Relaxed structures from a DFT study of these cases:
- a 2-atom Zn cluster on bare MgO(100)
- a single Zn adatom on bare MgO(100)
- a 3-atom Zn cluster on bare MgO(100)
- a 4-atom Zn cluster on bare MgO(100)
- a 5-atom Zn cluster on bare MgO(100)
- a 6-atom Zn cluster on bare MgO(100)

They can include metastable forms and reference structures, such as a clean host or a free molecule. Learned potentials proposed many of the starting structures, and made any amorphous part.

A slab (Mg48O48Zn3), relaxed in r2SCAN+rVV10 with the first 32 atoms held:
99
Lattice="11.8655 0 0 0 11.8655 0 0 0 22.7" pbc="T T F"
O 1.465 1.476 2
O 4.431 1.476 2
O 7.398 1.476 2
O 10.364 1.476 2
Mg 2.948 2.96 2.04
Mg 5.915 2.96 2.04
Mg 8.881 2.96 2.04
Mg 11.847 2.96 2.04
O 1.465 4.443 2
O 4.431 4.443 2
O 7.398 4.443 2
O 10.364 4.443 2
Mg 2.948 5.926 2.04
Mg 5.915 5.926 2.04
Mg 8.881 5.926 2.04
Mg 11.847 5.926 2.04
O 1.465 7.409 2
O 4.431 7.409 2
O 7.398 7.409 2
O 10.364 7.409 2
Mg 2.948 8.892 2.04
Mg 5.915 8.892 2.04
Mg 8.881 8.892 2.04
Mg 11.847 8.892 2.04
O 1.465 10.376 2
O 4.431 10.376 2
O 7.398 10.376 2
O 10.364 10.376 2
Mg 2.948 11.859 2.04
Mg 5.915 11.859 2.04
Mg 8.881 11.859 2.04
Mg 11.847 11.859 2.04
Mg 1.465 1.474 4.12
Mg 4.428 1.473 4.12
Mg 7.398 1.474 4.124
Mg 10.367 1.473 4.12
O 2.948 2.957 4.117
O 5.922 2.966 4.129
O 8.873 2.966 4.13
O 11.847 2.958 4.118
Mg 1.465 4.443 4.12
Mg 4.425 4.441 4.119
Mg 7.398 4.443 4.114
Mg 10.369 4.441 4.12
O 2.948 5.926 4.118
O 5.921 5.919 4.128
O 8.874 5.919 4.129
O 11.847 5.926 4.117
Mg 1.465 7.411 4.122
Mg 4.427 7.415 4.116
Mg 7.398 7.413 4.121
Mg 10.369 7.415 4.117
O 2.946 8.895 4.117
O 5.916 8.89 4.123
O 8.88 8.89 4.122
O 11.849 8.895 4.117
Mg 1.465 10.376 4.12
Mg 4.431 10.375 4.123
Mg 7.398 10.374 4.124
Mg 10.364 10.375 4.123
O 2.948 11.859 4.119
O 5.915 11.861 4.122
O 8.881 11.861 4.121
O 11.847 11.859 4.119
O 1.465 1.476 6.239
O 4.427 1.472 6.239
O 7.398 1.484 6.244
O 10.369 1.472 6.239
Mg 5.887 2.935 6.209
Mg 8.908 2.936 6.209
Mg 2.942 2.958 6.202
Mg 11.853 2.958 6.202
O 1.465 4.442 6.238
O 4.428 4.437 6.223
O 10.367 4.438 6.225
Mg 2.941 5.926 6.206
Mg 5.867 5.946 6.195
Mg 8.929 5.947 6.2
Mg 11.855 5.926 6.206
O 1.465 7.41 6.239
O 4.42 7.417 6.221
O 7.397 7.397 6.235
O 10.377 7.417 6.22
Mg 2.945 8.896 6.205
Mg 5.911 8.903 6.223
Mg 8.886 8.903 6.223
Mg 11.851 8.896 6.205
O 1.465 10.376 6.239
O 4.429 10.378 6.238
O 7.398 10.377 6.235
O 10.367 10.379 6.238
Mg 2.946 11.857 6.204
Mg 5.913 11.854 6.208
Mg 8.882 11.854 6.208
Mg 11.849 11.857 6.204
O 7.397 4.443 6.329
Zn 7.392 4.861 8.501
Zn 6.028 7.068 9.092
Zn 8.591 7.162 9.058

A slab (Mg48O48Zn3), relaxed in r2SCAN+rVV10 with the first 32 atoms held:
99
Lattice="11.8655 0 0 0 11.8655 0 0 0 22.7" pbc="T T F"
O 1.465 1.476 2
O 4.431 1.476 2
O 7.398 1.476 2
O 10.364 1.476 2
Mg 2.948 2.96 2.04
Mg 5.915 2.96 2.04
Mg 8.881 2.96 2.04
Mg 11.847 2.96 2.04
O 1.465 4.443 2
O 4.431 4.443 2
O 7.398 4.443 2
O 10.364 4.443 2
Mg 2.948 5.926 2.04
Mg 5.915 5.926 2.04
Mg 8.881 5.926 2.04
Mg 11.847 5.926 2.04
O 1.465 7.409 2
O 4.431 7.409 2
O 7.398 7.409 2
O 10.364 7.409 2
Mg 2.948 8.892 2.04
Mg 5.915 8.892 2.04
Mg 8.881 8.892 2.04
Mg 11.847 8.892 2.04
O 1.465 10.376 2
O 4.431 10.376 2
O 7.398 10.376 2
O 10.364 10.376 2
Mg 2.948 11.859 2.04
Mg 5.915 11.859 2.04
Mg 8.881 11.859 2.04
Mg 11.847 11.859 2.04
Mg 1.465 1.475 4.12
Mg 4.431 1.476 4.121
Mg 7.398 1.476 4.12
Mg 10.365 1.476 4.12
O 2.946 2.959 4.119
O 5.915 2.96 4.12
O 8.882 2.959 4.12
O 11.847 2.959 4.12
Mg 1.462 4.439 4.12
Mg 4.428 4.438 4.122
Mg 7.401 4.438 4.121
Mg 10.366 4.44 4.121
O 2.952 5.929 4.128
O 5.915 5.933 4.134
O 8.876 5.929 4.128
O 11.847 5.926 4.121
Mg 1.465 7.41 4.124
Mg 4.428 7.408 4.116
Mg 7.4 7.408 4.119
Mg 10.365 7.41 4.124
O 2.952 8.888 4.127
O 5.914 8.884 4.126
O 8.878 8.888 4.125
O 11.848 8.893 4.122
Mg 1.464 10.377 4.122
Mg 4.427 10.381 4.118
Mg 7.403 10.382 4.117
Mg 10.366 10.378 4.122
O 2.946 11.859 4.119
O 5.914 11.859 4.118
O 8.884 11.86 4.117
O 11.847 11.859 4.12
Mg 5.915 0.001 6.212
O 1.465 1.476 6.241
O 4.431 1.475 6.241
O 7.398 1.476 6.238
O 10.364 1.476 6.24
Mg 5.914 2.95 6.207
Mg 2.946 2.953 6.206
Mg 8.882 2.954 6.206
Mg 11.847 2.957 6.205
O 1.459 4.437 6.238
O 4.426 4.435 6.225
O 7.403 4.437 6.231
O 10.367 4.439 6.239
Mg 2.919 5.901 6.215
Mg 5.916 5.872 6.216
Mg 8.903 5.907 6.214
Mg 11.846 5.925 6.209
O 1.464 7.409 6.238
O 10.362 7.409 6.238
Mg 2.926 8.912 6.222
Mg 5.919 8.944 6.188
Mg 8.903 8.912 6.215
Mg 11.848 8.893 6.209
O 1.462 10.379 6.241
O 4.427 10.381 6.219
O 7.405 10.383 6.215
O 10.367 10.379 6.239
Mg 2.947 11.864 6.208
Mg 8.883 11.864 6.204
Mg 11.847 11.861 6.207
O 4.435 7.414 6.285
O 7.397 7.415 6.282
Zn 4.491 7.183 8.596
Zn 7.144 7.363 8.631
Zn 5.6 9.429 9.257

A slab (Mg48O48Zn3), relaxed in r2SCAN+rVV10 with the first 32 atoms held:
99
Lattice="11.8655 0 0 0 11.8655 0 0 0 22.7" pbc="T T F"
O 1.465 1.476 2
O 4.431 1.476 2
O 7.398 1.476 2
O 10.364 1.476 2
Mg 2.948 2.96 2.04
Mg 5.915 2.96 2.04
Mg 8.881 2.96 2.04
Mg 11.847 2.96 2.04
O 1.465 4.443 2
O 4.431 4.443 2
O 7.398 4.443 2
O 10.364 4.443 2
Mg 2.948 5.926 2.04
Mg 5.915 5.926 2.04
Mg 8.881 5.926 2.04
Mg 11.847 5.926 2.04
O 1.465 7.409 2
O 4.431 7.409 2
O 7.398 7.409 2
O 10.364 7.409 2
Mg 2.948 8.892 2.04
Mg 5.915 8.892 2.04
Mg 8.881 8.892 2.04
Mg 11.847 8.892 2.04
O 1.465 10.376 2
O 4.431 10.376 2
O 7.398 10.376 2
O 10.364 10.376 2
Mg 2.948 11.859 2.04
Mg 5.915 11.859 2.04
Mg 8.881 11.859 2.04
Mg 11.847 11.859 2.04
Mg 1.465 1.476 4.12
Mg 4.432 1.476 4.119
Mg 7.397 1.476 4.12
Mg 10.364 1.476 4.12
O 2.95 2.959 4.12
O 5.915 2.959 4.121
O 8.879 2.96 4.12
O 11.847 2.96 4.119
Mg 1.469 4.438 4.121
Mg 4.433 4.441 4.122
Mg 7.395 4.44 4.121
Mg 10.361 4.438 4.121
O 2.945 5.928 4.127
O 5.916 5.925 4.122
O 8.885 5.93 4.129
O 11.846 5.933 4.133
Mg 1.468 7.408 4.118
Mg 4.432 7.409 4.124
Mg 7.396 7.409 4.124
Mg 10.362 7.408 4.116
O 2.944 8.889 4.126
O 5.915 8.893 4.122
O 8.885 8.888 4.128
O 11.846 8.884 4.126
Mg 1.47 10.381 4.116
Mg 4.433 10.377 4.122
Mg 7.395 10.378 4.121
Mg 10.36 10.381 4.117
O 2.95 11.859 4.118
O 5.915 11.859 4.121
O 8.879 11.859 4.119
O 11.847 11.858 4.119
Mg 11.847 0.001 6.211
O 1.465 1.476 6.238
O 4.431 1.476 6.24
O 7.398 1.476 6.24
O 10.364 1.476 6.238
Mg 11.847 2.95 6.207
Mg 2.95 2.954 6.206
Mg 5.914 2.956 6.206
Mg 8.879 2.954 6.206
O 1.471 4.435 6.227
O 4.435 4.439 6.24
O 7.394 4.438 6.24
O 10.359 4.437 6.229
Mg 2.97 5.907 6.217
Mg 5.914 5.925 6.21
Mg 8.856 5.903 6.214
Mg 11.853 5.872 6.213
O 4.431 7.409 6.235
O 7.399 7.409 6.239
Mg 2.968 8.909 6.218
Mg 5.913 8.893 6.209
Mg 8.857 8.915 6.216
Mg 11.853 8.94 6.185
O 1.47 10.382 6.22
O 4.434 10.378 6.24
O 7.394 10.379 6.239
O 10.36 10.38 6.221
Mg 2.95 11.864 6.206
Mg 5.914 11.861 6.206
Mg 8.879 11.864 6.205
O 1.461 7.414 6.271
O 10.366 7.412 6.289
Zn 10.542 7.287 8.59
Zn 1.338 7.215 8.676
Zn 0.06 9.415 9.291

A slab (Mg48O48Zn3), relaxed in PBEsol with the first 32 atoms held:
99
Lattice="11.8655 0 0 0 11.8655 0 0 0 22.7" pbc="T T F"
O 1.465 1.476 2
O 4.431 1.476 2
O 7.398 1.476 2
O 10.364 1.476 2
Mg 2.948 2.96 2.04
Mg 5.915 2.96 2.04
Mg 8.881 2.96 2.04
Mg 11.847 2.96 2.04
O 1.465 4.443 2
O 4.431 4.443 2
O 7.398 4.443 2
O 10.364 4.443 2
Mg 2.948 5.926 2.04
Mg 5.915 5.926 2.04
Mg 8.881 5.926 2.04
Mg 11.847 5.926 2.04
O 1.465 7.409 2
O 4.431 7.409 2
O 7.398 7.409 2
O 10.364 7.409 2
Mg 2.948 8.892 2.04
Mg 5.915 8.892 2.04
Mg 8.881 8.892 2.04
Mg 11.847 8.892 2.04
O 1.465 10.376 2
O 4.431 10.376 2
O 7.398 10.376 2
O 10.364 10.376 2
Mg 2.948 11.859 2.04
Mg 5.915 11.859 2.04
Mg 8.881 11.859 2.04
Mg 11.847 11.859 2.04
Mg 1.465 1.476 4.134
Mg 4.432 1.476 4.133
Mg 7.397 1.476 4.134
Mg 10.364 1.476 4.134
O 2.95 2.959 4.131
O 5.915 2.959 4.131
O 8.88 2.959 4.131
O 11.847 2.96 4.131
Mg 1.468 4.44 4.135
Mg 4.433 4.441 4.135
Mg 7.396 4.441 4.135
Mg 10.362 4.44 4.136
O 2.945 5.928 4.139
O 5.915 5.926 4.133
O 8.884 5.929 4.14
O 11.847 5.932 4.146
Mg 1.467 7.408 4.132
Mg 4.431 7.409 4.138
Mg 7.397 7.409 4.138
Mg 10.362 7.408 4.13
O 2.945 8.89 4.138
O 5.915 8.893 4.133
O 8.884 8.889 4.139
O 11.846 8.886 4.14
Mg 1.469 10.38 4.132
Mg 4.432 10.376 4.135
Mg 7.396 10.377 4.135
Mg 10.361 10.38 4.133
O 2.95 11.86 4.131
O 5.915 11.859 4.132
O 8.879 11.859 4.131
O 11.847 11.858 4.131
Mg 11.847 0 6.235
Mg 2.95 2.955 6.228
Mg 5.914 2.957 6.228
Mg 8.88 2.954 6.228
Mg 11.848 2.95 6.23
Mg 2.968 5.909 6.243
Mg 5.914 5.925 6.231
Mg 8.859 5.906 6.24
Mg 11.851 5.878 6.247
Mg 2.965 8.907 6.245
Mg 5.913 8.893 6.231
Mg 8.861 8.911 6.243
Mg 11.85 8.936 6.223
Mg 2.95 11.864 6.228
Mg 5.914 11.86 6.228
Mg 8.88 11.864 6.229
O 1.466 1.476 6.266
O 4.432 1.476 6.266
O 7.397 1.476 6.267
O 10.364 1.476 6.266
O 1.471 4.434 6.256
O 4.436 4.438 6.265
O 7.394 4.438 6.266
O 10.359 4.436 6.258
O 1.464 7.415 6.295
O 4.432 7.409 6.265
O 7.398 7.409 6.267
O 10.363 7.414 6.305
O 1.471 10.384 6.251
O 4.434 10.379 6.267
O 7.394 10.379 6.267
O 10.358 10.383 6.251
Zn 1.344 7.149 8.721
Zn 10.545 7.258 8.661
Zn 0.105 9.38 9.293

A slab (Mg48O48Zn3), relaxed in rev-vdW-DF2 with the first 32 atoms held:
99
Lattice="11.8655 0 0 0 11.8655 0 0 0 22.7" pbc="T T F"
O 1.465 1.476 2
O 4.431 1.476 2
O 7.398 1.476 2
O 10.364 1.476 2
Mg 2.948 2.96 2.04
Mg 5.915 2.96 2.04
Mg 8.881 2.96 2.04
Mg 11.847 2.96 2.04
O 1.465 4.443 2
O 4.431 4.443 2
O 7.398 4.443 2
O 10.364 4.443 2
Mg 2.948 5.926 2.04
Mg 5.915 5.926 2.04
Mg 8.881 5.926 2.04
Mg 11.847 5.926 2.04
O 1.465 7.409 2
O 4.431 7.409 2
O 7.398 7.409 2
O 10.364 7.409 2
Mg 2.948 8.892 2.04
Mg 5.915 8.892 2.04
Mg 8.881 8.892 2.04
Mg 11.847 8.892 2.04
O 1.465 10.376 2
O 4.431 10.376 2
O 7.398 10.376 2
O 10.364 10.376 2
Mg 2.948 11.859 2.04
Mg 5.915 11.859 2.04
Mg 8.881 11.859 2.04
Mg 11.847 11.859 2.04
O 2.949 2.958 4.149
O 5.915 2.959 4.149
O 8.88 2.96 4.15
Mg 1.468 7.407 4.147
Mg 10.363 7.408 4.145
Mg 1.467 10.378 4.146
Mg 10.361 10.379 4.148
O 8.88 11.859 4.15
Mg 1.465 1.477 4.152
Mg 4.432 1.477 4.151
Mg 7.397 1.477 4.151
Mg 10.364 1.477 4.151
O 11.847 2.96 4.15
Mg 1.467 4.441 4.151
Mg 4.432 4.442 4.152
Mg 7.397 4.442 4.151
Mg 10.363 4.441 4.151
O 2.947 5.927 4.153
O 5.916 5.926 4.15
O 8.883 5.928 4.154
O 11.846 5.929 4.155
Mg 4.432 7.408 4.153
Mg 7.397 7.409 4.152
O 2.946 8.892 4.153
O 5.915 8.893 4.151
O 8.883 8.891 4.154
O 11.846 8.89 4.152
Mg 4.432 10.376 4.151
Mg 7.396 10.377 4.151
O 2.949 11.859 4.151
O 5.914 11.859 4.15
O 11.847 11.858 4.15
Mg 11.845 8.91 6.249
O 1.465 1.475 6.298
O 4.432 1.476 6.298
O 7.397 1.477 6.298
O 10.363 1.477 6.298
Mg 2.95 2.958 6.266
Mg 5.914 2.959 6.265
Mg 8.88 2.958 6.266
Mg 11.848 2.957 6.267
O 1.466 4.439 6.291
O 4.434 4.44 6.296
O 7.397 4.441 6.298
O 10.363 4.442 6.296
Mg 2.958 5.917 6.277
Mg 5.914 5.925 6.267
Mg 8.872 5.918 6.268
Mg 11.851 5.906 6.266
O 1.461 7.413 6.306
O 4.433 7.409 6.295
O 7.399 7.409 6.3
O 10.364 7.41 6.318
Mg 2.959 8.896 6.27
Mg 5.914 8.893 6.268
Mg 8.871 8.902 6.269
O 1.467 10.378 6.296
O 4.432 10.377 6.299
O 7.396 10.377 6.298
O 10.362 10.378 6.291
Mg 2.951 11.863 6.266
Mg 5.914 11.86 6.266
Mg 8.879 11.861 6.265
Mg 11.845 11.864 6.268
Zn 10.755 7.478 9.038
Zn 1.663 6.937 9.117
Zn 0.835 9.6 9.303

A slab (Mg48O48Zn4), relaxed in r2SCAN+rVV10 with the first 32 atoms held:
100
Lattice="11.8655 0 0 0 11.8655 0 0 0 22.7" pbc="T T F"
O 1.465 1.476 2
O 4.431 1.476 2
O 7.398 1.476 2
O 10.364 1.476 2
Mg 2.948 2.96 2.04
Mg 5.915 2.96 2.04
Mg 8.881 2.96 2.04
Mg 11.847 2.96 2.04
O 1.465 4.443 2
O 4.431 4.443 2
O 7.398 4.443 2
O 10.364 4.443 2
Mg 2.948 5.926 2.04
Mg 5.915 5.926 2.04
Mg 8.881 5.926 2.04
Mg 11.847 5.926 2.04
O 1.465 7.409 2
O 4.431 7.409 2
O 7.398 7.409 2
O 10.364 7.409 2
Mg 2.948 8.892 2.04
Mg 5.915 8.892 2.04
Mg 8.881 8.892 2.04
Mg 11.847 8.892 2.04
O 1.465 10.376 2
O 4.431 10.376 2
O 7.398 10.376 2
O 10.364 10.376 2
Mg 2.948 11.859 2.04
Mg 5.915 11.859 2.04
Mg 8.881 11.859 2.04
Mg 11.847 11.859 2.04
Mg 1.465 1.477 4.12
Mg 4.431 1.479 4.124
Mg 7.398 1.479 4.126
Mg 10.365 1.478 4.124
O 2.947 2.958 4.118
O 5.915 2.961 4.124
O 8.88 2.96 4.124
O 11.849 2.958 4.118
Mg 1.465 4.441 4.122
Mg 4.427 4.437 4.118
Mg 7.399 4.438 4.123
Mg 10.367 4.437 4.12
O 2.948 5.926 4.118
O 5.919 5.932 4.125
O 8.876 5.932 4.128
O 11.848 5.926 4.118
Mg 1.465 7.408 4.12
Mg 4.424 7.408 4.116
Mg 7.398 7.406 4.11
Mg 10.37 7.407 4.119
O 2.948 8.895 4.118
O 5.922 8.89 4.127
O 8.873 8.89 4.128
O 11.846 8.894 4.119
Mg 1.465 10.378 4.12
Mg 4.427 10.381 4.119
Mg 7.398 10.38 4.119
Mg 10.368 10.381 4.119
O 2.949 11.859 4.12
O 5.917 11.854 4.126
O 8.879 11.854 4.126
O 11.847 11.858 4.12
Mg 5.906 0.008 6.215
Mg 8.89 0.007 6.216
O 1.465 1.476 6.237
O 4.428 1.476 6.238
O 7.398 1.472 6.235
O 10.369 1.475 6.236
Mg 2.945 2.958 6.208
Mg 5.912 2.954 6.229
Mg 8.887 2.952 6.229
Mg 11.85 2.958 6.207
O 1.466 4.443 6.237
O 4.422 4.438 6.222
O 10.376 4.437 6.219
O 7.395 4.45 6.23
Mg 2.942 5.925 6.208
Mg 5.876 5.907 6.198
Mg 8.921 5.904 6.212
Mg 11.854 5.924 6.207
O 1.465 7.41 6.236
O 4.426 7.414 6.217
O 10.368 7.412 6.224
Mg 2.94 8.893 6.204
Mg 5.874 8.903 6.192
Mg 8.92 8.902 6.193
Mg 11.855 8.893 6.205
O 1.465 10.376 6.237
O 4.429 10.379 6.237
O 10.366 10.378 6.236
Mg 2.945 11.862 6.206
Mg 11.851 11.862 6.206
O 7.396 7.416 6.29
O 7.397 10.366 6.266
Zn 7.364 7.168 8.516
Zn 7.458 9.85 8.859
Zn 8.27 4.736 8.983
Zn 5.775 5.146 9.184

A slab (Mg48O48Zn4), relaxed in r2SCAN+rVV10 with the first 32 atoms held:
100
Lattice="11.8655 0 0 0 11.8655 0 0 0 22.7" pbc="T T F"
O 1.465 1.476 2
O 4.431 1.476 2
O 7.398 1.476 2
O 10.364 1.476 2
Mg 2.948 2.96 2.04
Mg 5.915 2.96 2.04
Mg 8.881 2.96 2.04
Mg 11.847 2.96 2.04
O 1.465 4.443 2
O 4.431 4.443 2
O 7.398 4.443 2
O 10.364 4.443 2
Mg 2.948 5.926 2.04
Mg 5.915 5.926 2.04
Mg 8.881 5.926 2.04
Mg 11.847 5.926 2.04
O 1.465 7.409 2
O 4.431 7.409 2
O 7.398 7.409 2
O 10.364 7.409 2
Mg 2.948 8.892 2.04
Mg 5.915 8.892 2.04
Mg 8.881 8.892 2.04
Mg 11.847 8.892 2.04
O 1.465 10.376 2
O 4.431 10.376 2
O 7.398 10.376 2
O 10.364 10.376 2
Mg 2.948 11.859 2.04
Mg 5.915 11.859 2.04
Mg 8.881 11.859 2.04
Mg 11.847 11.859 2.04
Mg 1.465 1.474 4.125
Mg 4.431 1.474 4.123
Mg 7.398 1.476 4.121
Mg 10.364 1.474 4.124
O 2.946 2.965 4.125
O 5.915 2.96 4.119
O 8.881 2.96 4.119
O 11.85 2.965 4.125
Mg 1.465 4.439 4.12
Mg 4.436 4.438 4.119
Mg 7.398 4.441 4.121
Mg 10.36 4.438 4.119
O 2.941 5.928 4.127
O 5.914 5.924 4.118
O 8.882 5.924 4.118
O 11.855 5.928 4.127
Mg 1.465 7.412 4.109
Mg 4.438 7.411 4.117
Mg 7.398 7.41 4.12
Mg 10.358 7.411 4.118
O 2.943 8.886 4.126
O 5.915 8.892 4.117
O 8.88 8.892 4.117
O 11.852 8.886 4.126
Mg 1.465 10.38 4.123
Mg 4.435 10.381 4.118
Mg 7.398 10.377 4.122
Mg 10.361 10.382 4.119
O 2.948 11.859 4.123
O 5.916 11.861 4.117
O 8.879 11.861 4.117
O 11.848 11.859 4.123
Mg 2.95 -0.001 6.226
Mg 11.845 -0.001 6.227
O 1.465 1.482 6.235
O 4.435 1.478 6.238
O 7.398 1.477 6.238
O 10.36 1.478 6.238
Mg 2.957 2.945 6.214
Mg 11.839 2.945 6.214
Mg 5.918 2.956 6.205
Mg 8.878 2.956 6.205
O 4.433 4.44 6.238
O 7.398 4.443 6.239
O 10.362 4.439 6.238
Mg 2.988 5.915 6.191
Mg 5.922 5.926 6.203
Mg 8.873 5.926 6.203
Mg 11.808 5.915 6.191
O 4.436 7.405 6.222
O 7.398 7.408 6.238
O 10.359 7.405 6.223
Mg 2.987 8.914 6.204
Mg 5.921 8.894 6.206
Mg 8.874 8.894 6.206
Mg 11.809 8.914 6.205
O 1.465 10.369 6.228
O 4.443 10.382 6.221
O 7.398 10.375 6.238
O 10.353 10.382 6.221
Mg 5.917 11.86 6.206
Mg 8.878 11.861 6.206
O 1.465 4.452 6.267
O 1.465 7.401 6.294
Zn 1.469 7.649 8.51
Zn 1.464 4.968 8.881
Zn 0.217 9.907 9.091
Zn 2.747 9.892 9.099

A slab (Mg48O48Zn4), relaxed in r2SCAN+rVV10 with the first 32 atoms held:
100
Lattice="11.8655 0 0 0 11.8655 0 0 0 22.7" pbc="T T F"
O 1.465 1.476 2
O 4.431 1.476 2
O 7.398 1.476 2
O 10.364 1.476 2
Mg 2.948 2.96 2.04
Mg 5.915 2.96 2.04
Mg 8.881 2.96 2.04
Mg 11.847 2.96 2.04
O 1.465 4.443 2
O 4.431 4.443 2
O 7.398 4.443 2
O 10.364 4.443 2
Mg 2.948 5.926 2.04
Mg 5.915 5.926 2.04
Mg 8.881 5.926 2.04
Mg 11.847 5.926 2.04
O 1.465 7.409 2
O 4.431 7.409 2
O 7.398 7.409 2
O 10.364 7.409 2
Mg 2.948 8.892 2.04
Mg 5.915 8.892 2.04
Mg 8.881 8.892 2.04
Mg 11.847 8.892 2.04
O 1.465 10.376 2
O 4.431 10.376 2
O 7.398 10.376 2
O 10.364 10.376 2
Mg 2.948 11.859 2.04
Mg 5.915 11.859 2.04
Mg 8.881 11.859 2.04
Mg 11.847 11.859 2.04
Mg 1.46 1.485 4.116
Mg 4.44 1.485 4.112
Mg 7.399 1.478 4.122
Mg 10.359 1.483 4.12
O 2.947 2.956 4.122
O 5.916 2.961 4.117
O 8.879 2.961 4.117
O 11.848 2.958 4.125
Mg 1.463 4.442 4.123
Mg 4.433 4.444 4.122
Mg 7.399 4.444 4.12
Mg 10.363 4.442 4.123
O 2.947 5.927 4.118
O 5.916 5.924 4.117
O 8.881 5.926 4.118
O 11.846 5.928 4.12
Mg 1.464 7.404 4.123
Mg 4.438 7.404 4.12
Mg 7.397 7.408 4.123
Mg 10.36 7.405 4.121
O 2.941 8.902 4.132
O 5.913 8.893 4.125
O 8.883 8.891 4.12
O 11.855 8.9 4.131
Mg 1.463 10.373 4.109
Mg 4.44 10.37 4.116
Mg 7.397 10.374 4.123
Mg 10.359 10.374 4.123
O 2.941 11.852 4.124
O 5.911 11.858 4.122
O 8.882 11.858 4.118
O 11.857 11.852 4.133
Mg 2.987 0.032 6.166
Mg 5.933 0 6.215
Mg 11.798 0.017 6.209
O 1.47 1.47 6.236
O 4.439 1.485 6.218
O 7.398 1.479 6.235
O 10.352 1.48 6.218
Mg 2.955 2.978 6.215
Mg 5.921 2.966 6.207
Mg 8.879 2.963 6.207
Mg 11.835 2.974 6.235
O 1.466 4.444 6.231
O 4.434 4.443 6.235
O 7.398 4.443 6.236
O 10.36 4.447 6.234
Mg 2.95 5.918 6.208
Mg 5.918 5.924 6.207
Mg 8.879 5.924 6.206
Mg 11.845 5.919 6.209
O 1.461 7.411 6.235
O 4.435 7.398 6.218
O 7.402 7.405 6.234
O 10.36 7.405 6.237
Mg 2.972 8.843 6.209
Mg 5.93 8.88 6.235
Mg 8.874 8.89 6.209
Mg 11.818 8.863 6.21
O 4.425 10.38 6.237
O 7.399 10.377 6.231
O 10.366 10.372 6.235
Mg 8.873 11.86 6.208
O 1.467 10.377 6.333
Zn 1.724 10.635 8.476
Zn 1.006 1.481 8.854
Zn 4.439 9.919 8.852
Zn 3.482 0.528 9.152

A slab (Mg48O48Zn4), relaxed in r2SCAN+rVV10 with the first 32 atoms held:
100
Lattice="11.8655 0 0 0 11.8655 0 0 0 22.7" pbc="T T F"
O 1.465 1.476 2
O 4.431 1.476 2
O 7.398 1.476 2
O 10.364 1.476 2
Mg 2.948 2.96 2.04
Mg 5.915 2.96 2.04
Mg 8.881 2.96 2.04
Mg 11.847 2.96 2.04
O 1.465 4.443 2
O 4.431 4.443 2
O 7.398 4.443 2
O 10.364 4.443 2
Mg 2.948 5.926 2.04
Mg 5.915 5.926 2.04
Mg 8.881 5.926 2.04
Mg 11.847 5.926 2.04
O 1.465 7.409 2
O 4.431 7.409 2
O 7.398 7.409 2
O 10.364 7.409 2
Mg 2.948 8.892 2.04
Mg 5.915 8.892 2.04
Mg 8.881 8.892 2.04
Mg 11.847 8.892 2.04
O 1.465 10.376 2
O 4.431 10.376 2
O 7.398 10.376 2
O 10.364 10.376 2
Mg 2.948 11.859 2.04
Mg 5.915 11.859 2.04
Mg 8.881 11.859 2.04
Mg 11.847 11.859 2.04
Mg 1.459 1.467 4.116
Mg 4.44 1.468 4.113
Mg 7.399 1.475 4.121
Mg 10.359 1.47 4.12
O 2.942 2.966 4.125
O 5.911 2.961 4.122
O 8.882 2.961 4.118
O 11.857 2.966 4.133
Mg 1.463 4.445 4.109
Mg 4.44 4.449 4.117
Mg 7.397 4.445 4.124
Mg 10.358 4.444 4.122
O 2.941 5.917 4.133
O 5.912 5.925 4.125
O 8.883 5.927 4.12
O 11.854 5.919 4.131
Mg 1.464 7.415 4.122
Mg 4.438 7.414 4.12
Mg 7.397 7.41 4.123
Mg 10.36 7.414 4.121
O 2.947 8.892 4.118
O 5.916 8.894 4.117
O 8.881 8.892 4.118
O 11.846 8.89 4.12
Mg 1.463 10.377 4.123
Mg 4.433 10.374 4.121
Mg 7.399 10.374 4.12
Mg 10.363 10.376 4.123
O 2.947 11.862 4.122
O 5.916 11.857 4.117
O 8.88 11.857 4.117
O 11.848 11.861 4.125
O 1.47 1.483 6.241
O 4.44 1.468 6.219
O 7.398 1.474 6.236
O 10.352 1.474 6.219
Mg 2.988 2.92 6.167
Mg 11.795 2.939 6.21
Mg 5.936 2.951 6.216
Mg 8.873 2.958 6.208
O 4.425 4.438 6.241
O 7.4 4.441 6.231
O 10.365 4.447 6.235
Mg 5.931 5.94 6.238
Mg 8.875 5.928 6.209
Mg 2.968 5.978 6.21
Mg 11.818 5.955 6.21
O 1.461 7.408 6.235
O 4.434 7.421 6.219
O 7.402 7.413 6.235
O 10.361 7.413 6.238
Mg 2.949 8.9 6.208
Mg 5.917 8.895 6.207
Mg 8.879 8.895 6.207
Mg 11.846 8.899 6.209
O 1.467 10.373 6.231
O 4.434 10.375 6.235
O 7.397 10.376 6.236
O 10.36 10.371 6.235
Mg 2.957 11.838 6.216
Mg 11.833 11.842 6.238
Mg 5.921 11.853 6.206
Mg 8.878 11.856 6.207
O 1.465 4.443 6.331
Zn 1.726 4.182 8.481
Zn 1.048 1.452 8.805
Zn 4.454 4.86 8.806
Zn 3.489 2.419 9.15
